Calculated properties

1. monoclinic Cd3GaIn2P3Se3 in Cm: HISS+SOC min. optical phonon freq. at Γ (imag. as negative) 50.69 cm^-1
2. MgLiVO4 in Cmcm: DFT (PBEsol) min. optical phonon freq. at Γ (imag. as negative) 110.2 cm^-1